When the reaction Mg (adatom) + Al (top layer) → Mg (top layer) + Al (adatom) (an adatom's exchange into the top layer) on clean AlN(11-20) (1.07 nm² cell) is calculated with transition-state theory on rev-vdW-DF2//r²SCAN+rVV10 (remark: not checked against measurements), the log10 of k in 1/s for the activated step at a temperature of 1100 °C is 7.3, the log10 of k in 1/s for the activated step at a temperature of 1350 °C is 8.2 and the log10 of k in 1/s for the activated step at a temperature of 1600 °C is 8.8.

We ran r²SCAN on the point defect Hᵢ in wurtzite gallium nitride (P6₃mc) (charge +1) (remark: such values missed their lab check, which had only other elements) and found that its initial-state ΔBE(Ga 2p) vs. defect-free crystal (single atom at r = 1.9 Å from defect center) is 1.31 eV, its initial-state E_B(defective) − E_B(pristine) for Ga 2p, averaged over 3 atoms 2.4 Å from the defect center is 0.42 eV, its initial-state ΔBE(Ga 2p) vs. defect-free crystal (single atom at r = 3.4 Å from defect center) is 0.37 eV and its initial-state E_B(defective) − E_B(pristine) for Ga 2p, averaged over 2 atoms 4.3 Å from the defect center is 0.55 eV.

When wurtzite Al0.75Sc0.25N with Be on 18.8% of the cation sites and compensating vacancies on 6.25% of the N sites (stress-free, one quasi-random Al27Sc12Be9N45 cell) is calculated with r²SCAN+rVV10 (remark: this method missed its lab check), the ε_∞ perpendicular to c is 4.80 and the ε_zz^∞ (z ∥ c) is 5.05.

When AlHCl⁺ formation from gas-phase AlHCl₂ (e⁻ + AlHCl₂ → AlHCl⁺ + Cl + 2e⁻) is calculated with B2GP-PLYP-D3(BJ)//ωB97X-D3(BJ) (remark: not checked against measurements), the thermochemical threshold at 0 K is 12.40 eV.

We ran LC-ωPBE-D3(BJ)/SMD//B3LYP-D4 on the aqueous Ga(OH)₂(H₂O)-AsH₂ + H₂SO₄ reaction (Ga–As cleavage, GaAs cluster model) (3 further explicit waters, etchant at 1 mol/L, its parts already together, an alternative to the lowest path found, a path on which the metal first binds the new group) (remark: this method missed its lab check; the vibrations don't confirm a saddle; the metal has fewer neighbors than in many solids, so may react far more easily than its film; the metal may hold too few waters; ωB97M-V's barriers on metals are below measured ones) and found that its ΔG‡ at 25 °C (maximum rise in G from the reactants or any prior minimum) is 62.4 kJ/mol.

When the etch step (*Si)2(*SiH)SiF + HF(g) → (*Si)2SiF2 + *SiH2 (HF breaking the Si-Si dimer bond; doped with As; As in place of a subsurface Si, two bonds from the site) on H-terminated Si(100)-(2×1) (one H per dimer atom) (1.18 nm² cell) is calculated with r²SCAN+rVV10 (remark: a state is metallic, and so sensitive to the k-mesh; for very heavy doping, and the dopant's effect is uncertain by about 0.1 eV), the μ_⊥(products adsorbed) − μ_⊥(initial surface) per cell, positive toward the vacuum is 0.01 e Å.

We ran ωB97M-V//PBE0-D3(BJ) on the gas-phase reaction AlI2 → AlI + I (remark: not checked against measurements) and found that its BDE at 298 K is 137.2 kJ/mol, its ΔG (298 K, 1 bar) is 107 kJ/mol, its ΔG (500 K, 1 bar) is 85 kJ/mol and its ΔG (700 K, 1 bar) is 64 kJ/mol.

When an In atom (with a share of the trapped electrons; neighbours O at 2.09, 2.18, 2.24, 2.33 and 2.39 Å; nearest metal Ga at 2.59 Å; 1.96 Å from the defect) at an O vacancy (charge 0; the missing O was bonded to 1 In, 1 Ga and 1 Zn; nearest metals Ga at 1.6 Å, Zn at 1.8 Å, In at 2.0 Å, Zn at 3.4 Å and Ga at 3.5 Å) in a-In–Ga–Zn–O with cation ratio In:Ga:Zn = 1:2:1 is calculated with r²SCAN ΔSCF (remark: not checked against measurements; a learned potential made the glass), the In 3d core-level binding energy shift relative to the In average in the defect-free film is -0.09 eV.

When the etch step (*NH)2(*O)SiF + HF(g) → (*NH)(*O)SiF2···*NH2 (HF adding across the Si-N back bond; NH in place of two of the site's O neighbours) on α-cristobalite SiO₂(101) with 4.9 ≡Si-OH per nm² (one OH per surface Si bearing it) (1.63 nm² cell) is calculated with transition-state theory on HSE06-D3(BJ)//r²SCAN+rVV10 (remark: r2SCAN+rVV10 missed its lab check on barriers; a lower path may exist), the lg(r/s⁻¹) per free surface site at 25 °C, starting from the gas at a pressure of 1 Torr is -5.0, the lg(r/s⁻¹) per free surface site at 250 °C, starting from the gas at a pressure of 1 Torr is -1.9, the lg(r/s⁻¹) per free surface site at 600 °C, starting from the gas at a pressure of 1 Torr is -0.2, the base-10 logarithm of the forward rate constant in s⁻¹ at 25 °C, with the adsorbed state as the initial state is -2.6, the base-10 logarithm of the forward rate constant in s⁻¹ at 250 °C, with the adsorbed state as the initial state is 4.0 and the base-10 logarithm of the forward rate constant in s⁻¹ at 600 °C, with the adsorbed state as the initial state is 7.5.

We ran HSE06 on r²SCAN+rVV10 geometries on Ca-doped tetragonal (P42/nmc) HfO₂ with Ca on 3.12% of cation sites and compensating vacancies on 1.56% of O sites (clamped to the polar phase's (111) plane at +1% biaxial strain, in its own lowest orientation, one quasi-random Hf31CaO63 cell) (remark: not checked against measurements; the tetragonal cell is distorted, and is tetragonal only on average) and found that its highest occupied state relative to that of the polar Pca2_1 film (anion alignment) is -0.10 eV and its ΔE_CBM vs polar Pca21 film (anion alignment) is 0.67 eV.

We ran PBEsol on HSE06 geometries on a Si dangling bond (backed by three Si, a centre of the Pb family) (charge -1; 0.4 Å into the Si from the interface; nearest its centre are Si at 0.0 Å, Si at 2.3 Å and Si at 2.3 Å) in a stack of nitrided Si(110)/SiO₂ stack (remark: atoms' shifts narrowly missed their lab check; one small model of the interface) and found that its initial-state O 1s binding energy shift due to the defect, for a single atom 3.6 Å from the defect centre is -0.33 eV, its change in Si 2p binding energy on introducing the defect (initial-state model, 3-atom average at 3.8 Å from the defect centre) is -0.37 eV, its initial-state O 1s binding energy shift due to the defect, for a single atom 3.9 Å from the defect centre is -0.41 eV, its initial-state Si 2p binding energy shift due to the defect, for a single atom 4.0 Å from the defect centre is -0.38 eV, its change in O 1s binding energy on introducing the defect (initial-state model, 3-atom average at 4.1 Å from the defect centre) is -0.32 eV and its change in Si 2p binding energy on introducing the defect (initial-state model, 2-atom average at 4.1 Å from the defect centre) is -0.41 eV.

We ran HSE on N on Se's site in wurtzite CdSe (P63mc) (remark: spin-orbit coupling matters here, and is left out; a lower state may be missing; not checked against measurements) and found that its (1-/0) defect level above the top of the valence band is 0.40 eV and its (1-/0) defect level below the bottom of the conduction band is 1.18 eV.

When a 3-atom Rh cluster on the bare AlN(10-10) surface (lowest form found, unreacted with the surface) is calculated with rev-vdW-DF2 (remark: the same calculation in r2SCAN+rVV10 missed its lab check), the cluster binding energy per atom vs. separated adatoms on the surface (positive = bound) is 0.76 eV, the energy cost of splitting off one atom as an isolated adatom is 1.08 eV, the energy per atom relative to the bulk metal is 1.68 eV and the energy released per atom on forming the adsorbed cluster from free gas-phase atoms (positive if exothermic) is 4.44 eV.

When molybdenum dibromide dioxide (Cc) is calculated with optB88-vdW//rev-vdW-DF2 (remark: not checked against measurements; has imaginary modes), the harmonic ΔG_f(200 °C) with respect to Mo(s), O₂(g, 1 bar) and Br₂(g, 1 bar) is -1.238 eV per atom, the harmonic ΔG_f(300 °C) with respect to Mo(s), O₂(g, 1 bar) and Br₂(g, 1 bar) is -1.173 eV per atom and the harmonic ΔG_f(400 °C) with respect to Mo(s), O₂(g, 1 bar) and Br₂(g, 1 bar) is -1.108 eV per atom.

We ran HSE06 (partly with r²SCAN force constants) + T-matrix and Boltzmann transport on the point defect Ag_In in bixbyite indium(III) oxide (C2-symmetric In site, neutral, 1e20 defects/cm³) (remark: the same calculation in r2SCAN missed its lab check; the change in the bonds probably reaches beyond the atoms calculated) and found that its lattice thermal conductivity κ_L at room temperature in the mass-only approximation for defect scattering is 12.8 W m-1 K-1 and its LTC at room temperature with the defect modelled solely by changes in interatomic force constants is 12.2 W m-1 K-1.

When the reaction SiH4* → SiH3* + H* on Si-terminated C54-TiSi2(111) precovered with 8.8 Br per nm² (1.36 nm² cell) is calculated with harmonic transition-state theory on rev-vdW-DF2 (remark: this method missed its lab check on clean surfaces' barriers; the layer has a lower arrangement that the search missed; the barrier may be too high, as the path starts above the reactants' lowest state; the surface itself rearranges; counts from the reactant's rearranged layer; the top may be too high, as its layer is in a higher form than the reactant's; the search may have missed a lower arrangement of the layer; may include a further rebuilding of the surface; the layer is metastable), the log10 of the unblocked reaction probability per gas-surface encounter at 300 °C (no blocking by the layer) is -11.8.

When the reaction [C4H4N]* + HfCp(NMe2)3 → NMe2* + [C4H4N]Hf(C5H5)(NMe2)2* (HfCp(NMe2)3 = (cyclopentadienyl)tris(dimethylamido)hafnium) at a full inhibitor layer of pyrrole (bound by pyrrole → C4H4N* + ½ H2; 4.0 per nm²) on bare Cu(111) (1.48 nm² cell) is calculated with r²SCAN+rVV10 (remark: not checked against measurements; a surface atom is drawn up, over an unknown barrier), the reaction energy from the separated reactants to the adsorbed products is 0.26 eV.

When an isolated Sb⁰–La⁰ atom pair (lowest electronic state found) is calculated with scalar-relativistic r²SCAN, the highest occupied orbital eigenvalue ε_H at 2.4 Å is -3.53 eV and the highest occupied orbital eigenvalue ε_H at 2.6 Å is -3.79 eV.

When removal of one neutral chlorine atom from SiCl₃(SH)⁺ in vacuum to leave SiCl₂(SH)⁺ is calculated with ωB97M-V//ωB97X-D3(BJ) (remark: not checked against measurements), the ΔE_diss(0 K) is 1.98 eV.

When HCl adsorbed on Co/Si-terminated CoSi(100) precovered with 8.5 Cl per nm² (1.17 nm² cell) is calculated with RPBE//rev-vdW-DF2 (remark: the same calculation in rev-vdW-DF2 missed its lab check on clean surfaces; the surface itself rearranges; it binds differently on the clean surface), the E_ads − E_ads(clean surface), positive if weaker is 0.09 eV.

We ran RPBE//rev-vdW-DF2 on the reaction RhO(EtCp)* → Rh(EtCp)* + O* on Rh(111) and found that its activation energy (E_a) relative to the adsorbed reactant state is 0.12 eV.

We ran r²SCAN-D4//ωB97X-D3(BJ) on gaseous IrBr (name: iridium monobromide) (remark: not checked against measurements; includes a large, rough spin-orbit shift; a ground state's spin is unsure) and found that its adiabatic electron affinity (AEA) is 2.03 eV and its anion vertical electron detachment energy (VEDE) is 2.25 eV.

We ran ωB97M-V/SMD//B3LYP-D4 on the second transition state of In-As bond breaking during aqueous etching of InAs with H₃PO₄ (modeled by the InCl₂(H₂O)-AsH₂ cluster) (3 further explicit waters, etchant at 1 mol/L, a path on which the metal first binds the new group; at this point: H transfer) and found that its In-As Wiberg bond order (bond to the leaving group) is 0.79, its IAO-derived charge of the indium center is 1.13 e and its net atomic charge of the leaving As from IAO population analysis is 0.17 e.

We ran RPBE//r²SCAN+rVV10 on an inhibitor layer of FC6H4NH2 (bound by FC6H4NH2 → C6H5NF* + ½ H2) on bare Mo(110) surface (1.54 nm² cell) (remark: r2SCAN+rVV10 missed its lab check on layers' densities and losses; the full layer is bonded otherwise than a lone molecule) and found that its reaction energy per newly adsorbed molecule as the surface density rises from 2 to 2.6 molecules/nm² is 0.84 eV and its reaction energy per newly adsorbed molecule as the surface density rises from 2.6 to 3.3 molecules/nm² is 0.98 eV.

We ran ωB97M-V//ωB97X-D3(BJ) on the gas-phase dissociative ionization e⁻ + ZnHF → ZnF⁺ + H + 2 e⁻ (remark: not checked against measurements) and found that its thermochemical threshold at 0 K is 12.87 eV.

When the band of the Hf-N stretch of NH2 bonded to Hf (mixed with the rock of NH2 bonded to Hf and Si; motion of the slab's own bonds; one mode per cell) at the reacting site after the step N-HfCl3* + NH3 → N-HfCl2(NH2)* + HCl (earlier: HfCl4 binds at N-H and loses Cl as HCl) on (0001)-oriented β-Si₃N₄ with 6.0 NH₂ and 6.0 NH surface species per nm² (1.5 nm² cell) is calculated with rev-vdW-DF2 (remark: not checked against measurements; the product may have lower forms; less sure, as it couples to atoms that were held), the infrared band strength per cell for out-of-plane polarisation is 0.1 km/mol.

When the point defect C_O in wurtzite zinc oxide (charge +1, spin 3/2, about C3v symmetry, nucleus: C with 4 Zn at 2.14 to 2.17 Å, part of the defect and with the most spin) is calculated with DD-PBE0 on HSE06 geometries (remark: this charge is never the stable one), the ¹³C Fermi contact term a is 20.8 MHz, the anisotropic ¹³C HFC A_aniso (A∥ = A_iso + 2A_aniso) is 0.26 MHz and the N↑ − N↓ in the atom's Voronoi cell is 1.995 electrons.

We ran rev-vdW-DF2 on CH₃CH(CH₃)NC(ads) on Ni(111) and found that its net adsorbate charge (Bader partitioning of the electron density) is -0.25 e, its ΔΦ_ads at an area of 0.85 nm² per adsorbate is -0.92 eV and its highest adsorbate normal-mode frequency (harmonic approximation) is 3025 cm^-1.

We ran r²SCAN with semicore states on an O atom (bonded to 2 In, 1 Ga and 1 Zn at 1.92 to 2.38 Å) in a-In–Ga–Zn–O with cation ratio In:Ga:Zn = 4:2:3 (defect-free, quenched sample 6) (remark: such values missed their lab check; a learned potential made the glass) and found that its NQCC C_Q for ¹⁷O is 4.28 MHz.

When gaseous Bi(SiH3)2⁺ (singlet, cation of: bis(silyl)bismuth) is calculated with ωB97X-D3(BJ), the centre-to-ligand Bi–Si distance is 2.627 angstrom and the Si–Bi–Si angle is 86 °.

When an O atom (bonded to 2 Si at 1.65 to 1.66 Å with an angle of 138°; 2.3 Å from the defect's centre; 0.1 Å into the Si from the Si/SiO2 interface at the channel's upper face) at a Si dangling bond (backed by two Si and one O) with added Cl (charge 0; 0.2 Å into the Si from the Si/SiO2 interface at the channel's upper face) in a stack of HfO₂/SiO₂/Si(001) is calculated with HSE (remark: one small model of the interface), the O IAO charge (ground state) is -0.89 e.

When perovskite-type SrTiO₃ in which calcium replaces 4 of the strontium atoms in 8 formula units (one quasi-random cell, (110) film at +2% biaxial strain, space group P1, pseudocubic axes a ≤ b) is calculated with r²SCAN+rVV10 (remark: not checked against measurements; for one orientation of the dopants), the unit-cell dimension a is 3.848 angstrom, the length of lattice vector b is 3.923 angstrom, the c lattice parameter is 3.945 angstrom and the V/Z is 59.53 Å3.